Calculated properties

- am-InGaZnO4, O atom (bonded to 1 Ga and 3 Zn; 3.19 Å from the defect) at an O vacancy holding one H (charge -1; as H on metal; the missing O was bonded to 3 In and 1 Zn; nearest metals Zn at 1.6 Å, In at 1.9 Å, In at 2.4 Å, In at 2.4 Å and Ga at 3.5 Å): LAK on r²SCAN geometries (remark: such values missed their lab check; a learned potential made the glass; metals trap two of the electrons, and in HSE06 such forms are almost never as stable as charge +1) C_Q(¹⁷O) -2.81 MHz
- amorphous ternary oxide containing indium and gallium in a mole ratio of 1 to 1, O atom (bonded to 3 Ga; 3.00 Å from the defect) at interstitial H (charge +1; as a hydroxyl; nearest metals Ga at 2.3 Å, Ga at 2.3 Å, Ga at 2.5 Å, Ga at 2.9 Å and In at 3.2 Å): LAK on r²SCAN geometries (remark: such values missed their lab check; a learned potential made the glass) C_Q(¹⁷O) 4.71 MHz
- amorphous In-Ga-Zn oxide (In:Ga:Zn = 1:1:2), O atom (bonded to 2 In and 2 Zn; 3.78 Å from the defect) at interstitial H (charge -1; as a hydroxyl; nearest metals Zn at 2.5 Å, Zn at 2.6 Å, Ga at 2.9 Å, In at 3.4 Å and Ga at 3.5 Å): LAK on r²SCAN geometries (remark: such values missed their lab check; a learned potential made the glass; metals trap two of the electrons, and in HSE06 such forms are almost never as stable as charge +1) C_Q(¹⁷O) -1.39 MHz
- am-In2O3, O atom (bonded to 4 In; 3.80 Å from the defect) (the lower in coupling of 2 such) at interstitial H (charge -1; as a hydroxyl; nearest metals In at 2.9 Å, In at 2.9 Å, In at 2.9 Å, In at 3.0 Å and In at 3.0 Å): LAK on r²SCAN geometries (remark: such values missed their lab check; a learned potential made the glass; it may ionize in a larger cell; metals trap two of the electrons, and in HSE06 such forms are almost never as stable as charge +1; includes a lasting rearrangement of the glass) C_Q(¹⁷O) -2.12 MHz
- amorphous In-Ga oxide (In:Ga = 3:1), O atom (bonded to 4 In; 2.64 Å from the defect) at an O vacancy holding one H (charge +1; as H on metal; the missing O was bonded to 3 In and 1 Ga; nearest metals In at 2.0 Å, In at 2.2 Å, In at 2.3 Å, Ga at 2.9 Å and In at 3.7 Å): HSE06 on r²SCAN geometries (remark: such values missed their lab check; a learned potential made the glass) C_Q(¹⁷O) -2.65 MHz
- amorphous multicomponent oxide with In, Ga and Zn cations in a mole ratio of 2:1:1, O atom (bonded to 1 In, 1 Ga and 1 Zn at 1.80 to 2.12 Å), melt-quench model no. 6, without defects: r²SCAN with semicore states (remark: such values missed their lab check; a learned potential made the glass) C_Q(¹⁷O) 5.21 MHz
- amorphous multicomponent oxide with In, Ga and Zn cations in a mole ratio of 1:3:2, O atom (bonded to 3 Ga at 1.86 to 2.04 Å), melt-quench model no. 7, without defects: HSE06 on r²SCAN geometries (remark: such values missed their lab check; a learned potential made the glass) C_Q(¹⁷O) 6.53 MHz
- amorphous multicomponent oxide with In, Ga and Zn cations in a mole ratio of 1:2:1, O atom (bonded to 2 Ga and 1 Zn; 3.13 Å from the defect) at interstitial H (charge -1; as a hydroxyl; nearest metals Zn at 2.4 Å, Ga at 2.5 Å, Zn at 2.6 Å, Ga at 2.7 Å and Zn at 2.7 Å): HSE06 on r²SCAN geometries (remark: such values missed their lab check; a learned potential made the glass; it may ionize in a larger cell; metals trap two of the electrons, and in HSE06 such forms are almost never as stable as charge +1) C_Q(¹⁷O) 5.16 MHz
- amorphous multicomponent oxide with In, Ga and Zn cations in a mole ratio of 3:1:1, O atom (bonded to 3 In and 1 Ga at 1.99 to 2.28 Å), melt-quench model no. 2, without defects: r2SCAN (remark: such values missed their lab check; a learned potential made the glass) C_Q(¹⁷O) 2.02 MHz, EFG asymmetry parameter η 0.84
- amorphous multicomponent oxide with In, Ga and Zn cations in a mole ratio of 2:1:2, O atom (bonded to 3 In; 3.03 Å from the defect) at an O vacancy (charge +2; the missing O was bonded to 2 In and 1 Zn; nearest metals In at 2.1 Å, In at 2.4 Å, Zn at 2.7 Å, Ga at 3.1 Å and Zn at 3.4 Å): r2SCAN (remark: such values missed their lab check; a learned potential made the glass) C_Q(¹⁷O) 5.15 MHz, EFG asymmetry parameter η 0.34
- amorphous multicomponent oxide with In, Ga and Zn cations in a mole ratio of 1:4:1, O atom (bonded to 2 In and 1 Ga; 3.24 Å from the defect) at an O vacancy holding one H (charge -1; as H on metal; the missing O was bonded to 1 In and 2 Ga; nearest metals Ga at 1.5 Å, In at 1.6 Å, Ga at 2.3 Å, Ga at 3.3 Å and Zn at 3.6 Å): r2SCAN (remark: such values missed their lab check; a learned potential made the glass; metals trap two of the electrons, and in HSE06 such forms are almost never as stable as charge +1) C_Q(¹⁷O) 5.55 MHz, EFG asymmetry parameter η 0.27
- amorphous ternary oxide containing indium and zinc in a mole ratio of 1 to 3, O atom (bonded to 2 In and 2 Zn at 1.92 to 2.18 Å) (the higher in coupling of 2 such), melt-quench model no. 1, without defects: r2SCAN (remark: such values missed their lab check; a learned potential made the glass) C_Q(¹⁷O) 1.66 MHz, EFG asymmetry parameter η 0.36
- amorphous In-Ga-Zn oxide (In:Ga:Zn = 2:3:1), O atom (bonded to 1 In, 1 Ga and 1 Zn; 2.54 Å from the defect) at interstitial H (charge -1; as H on metal; nearest metals Ga at 1.6 Å, Zn at 1.7 Å, Ga at 2.5 Å, Ga at 3.0 Å and In at 3.0 Å): LAK on r²SCAN geometries (remark: such values missed their lab check; a learned potential made the glass; usually not the lowest form at this charge; includes a lasting rearrangement of the glass) C_Q(¹⁷O) 4.55 MHz
- amorphous Ga2O3, O atom (of a hydroxyl; neighbours Ga at 1.92 Å (which has 5 O), Ga at 1.99 Å (6 O); H at 0.972 Å; 0.97 Å from the defect) at interstitial H (charge -1; as a hydroxyl; nearest metals Ga at 2.3 Å, Ga at 2.5 Å, Ga at 2.6 Å, Ga at 2.9 Å and Ga at 3.2 Å): HSE06 on r²SCAN geometries (remark: such values missed their lab check; a learned potential made the glass; metals trap two of the electrons, and in HSE06 such forms are almost never as stable as charge +1; includes a lasting rearrangement of the glass) C_Q(¹⁷O) -6.83 MHz, EFG asymmetry parameter η 0.53
- amorphous multicomponent oxide with In, Ga and Zn cations in a mole ratio of 3:1:2, O atom (bonded to 2 In and 1 Ga; 3.46 Å from the defect) at an O vacancy (charge 0; the missing O was bonded to 1 In, 1 Ga and 2 Zn; nearest metals Ga at 1.7 Å, In at 1.9 Å, Zn at 2.4 Å, Zn at 2.9 Å and Zn at 2.9 Å): HSE06 on r²SCAN geometries (remark: such values missed their lab check; a learned potential made the glass; includes a lasting rearrangement of the glass) C_Q(¹⁷O) 4.74 MHz
- amorphous multicomponent oxide with In, Ga and Zn cations in a mole ratio of 2:2:1, O atom (bonded to 2 In and 1 Ga; 3.76 Å from the defect) at interstitial H (charge -1; as H on metal; nearest metals In at 1.7 Å, Ga at 2.5 Å, Ga at 2.6 Å, Ga at 3.3 Å and Ga at 3.3 Å): LAK on r²SCAN geometries (remark: such values missed their lab check; a learned potential made the glass; the structure isn't a minimum in HSE06; usually not the lowest form at this charge) C_Q(¹⁷O) 4.14 MHz
- amorphous multicomponent oxide with In, Ga and Zn cations in a mole ratio of 5:1:6, O atom (bonded to 1 In, 1 Ga and 2 Zn; 3.41 Å from the defect) at an O vacancy holding one H (charge +1; as H on metal; the missing O was bonded to 2 In and 2 Zn; nearest metals Zn at 2.0 Å, In at 2.2 Å, Zn at 2.2 Å, In at 2.3 Å and Ga at 3.7 Å): r2SCAN (remark: such values missed their lab check; a learned potential made the glass) C_Q(¹⁷O) 0.95 MHz, EFG asymmetry parameter η 0.74
- amorphous ternary oxide containing indium and gallium in a mole ratio of 2 to 1, O atom (bonded to 1 In and 2 Ga; 2.69 Å from the defect) at interstitial H (charge -1; as a hydroxyl; nearest metals Ga at 2.4 Å, In at 2.5 Å, Ga at 2.6 Å, In at 2.6 Å and In at 2.7 Å): r2SCAN (remark: such values missed their lab check; a learned potential made the glass; metals trap two of the electrons, and in HSE06 such forms are almost never as stable as charge +1) C_Q(¹⁷O) 4.75 MHz, EFG asymmetry parameter η 0.37
- amorphous In-Zn oxide (In:Zn = 1:1), O atom (bonded to 2 In and 1 Zn; to 3 In and 1 Zn without the defect; 3.85 Å from the defect) at an O vacancy holding two H (charge 0; as two H on metals; the missing O was bonded to 2 In and 1 Zn; nearest metals Zn at 1.9 Å, In at 2.0 Å, In at 2.1 Å, In at 3.1 Å and In at 3.4 Å): r2SCAN (remark: such values missed their lab check; a learned potential made the glass; includes a lasting rearrangement of the glass) C_Q(¹⁷O) -3.37 MHz, EFG asymmetry parameter η 0.87
- amorphous ternary oxide containing indium and zinc in a mole ratio of 1 to 5, O atom (bonded to 1 In and 3 Zn; 3.03 Å from the defect) at interstitial H (charge -1; as a hydroxyl; nearest metals In at 2.3 Å, Zn at 2.4 Å, Zn at 2.5 Å, Zn at 2.5 Å and Zn at 2.6 Å): HSE06 on r²SCAN geometries (remark: such values missed their lab check; a learned potential made the glass; metals trap two of the electrons, and in HSE06 such forms are almost never as stable as charge +1) C_Q(¹⁷O) -1.46 MHz
- amorphous multicomponent oxide with In, Ga and Zn cations in a mole ratio of 5:1:3, O atom (neighbours Zn at 1.98 Å (which has 4 O), Zn at 2.02 Å (5 O), In at 2.14 Å (6 O), In at 2.28 Å (5 O); 2.56 Å from the defect) at interstitial H (charge -1; as H on metal; nearest metals In at 1.8 Å, Zn at 1.9 Å, In at 2.7 Å, Zn at 2.8 Å and Zn at 3.6 Å): LAK on r²SCAN geometries (remark: such values missed their lab check; a learned potential made the glass; usually not the lowest form at this charge) C_Q(¹⁷O) 1.49 MHz, EFG asymmetry parameter η 0.37
- amorphous multicomponent oxide with In, Ga and Zn cations in a mole ratio of 4:1:1, O atom (bonded to 2 In and 2 Ga at 1.90 to 2.51 Å), melt-quench model no. 3, without defects: r2SCAN (remark: such values missed their lab check; a learned potential made the glass) C_Q(¹⁷O) 3.73 MHz, EFG asymmetry parameter η 0.80
- amorphous multicomponent oxide with In, Ga and Zn cations in a mole ratio of 4:2:3, O atom (bonded to 2 In, 1 Ga and 1 Zn; 2.61 Å from the defect) at an O vacancy holding one H (charge -1; as H on metal; the missing O was bonded to 1 In, 1 Ga and 1 Zn; nearest metals Ga at 1.4 Å, In at 1.8 Å, Zn at 2.2 Å, In at 3.2 Å and Zn at 3.3 Å): HSE06 on r²SCAN geometries (remark: such values missed their lab check; a learned potential made the glass; it may ionize in a larger cell; metals trap two of the electrons, and in HSE06 such forms are almost never as stable as charge +1) C_Q(¹⁷O) 2.39 MHz